DFT results

| Compound | Case | Theory | Remark | Result |
|---|---|---|---|---|
| amorphous Ta2O5 with 4.7 OH per nm² | reaction O-H* + Ru(acac)3 → O-Ru(acac)2* + Hacac (Ru(acac)3 = tris(acetylacetonato)ruthenium), 1.27 nm² cell | HSE06-D3(BJ)//r2SCAN+rVV10 | not checked against measurements; one patch of a glass that a learned potential made; the slab has a lower form | reaction energy before product desorption, relative to the separated reactants -1.71 eV; reaction energy to the fully separated products, referenced to the separated reactants 0.02 eV; E$_{des}$ of the gaseous product 1.73 eV |
| bond scission in Mo(NH)(PF$_{3}$)$_{3}$* to give Mo(PF$_{3}$)$_{3}$* and NH* on a β-Mo$_{2}$N(001) slab terminated by Mo and N atoms | - | optB88-vdW//rev-vdW-DF2 | this method puts whole depositions too far uphill | reaction energy with each species adsorbed separately 0.03 eV |